Al2YLaO6 (Imm2), V_O^{×} defect (site 2 of 3), supercell of 60 atoms by DFT (PBE) -> max. displacement of host atoms 0.042 Å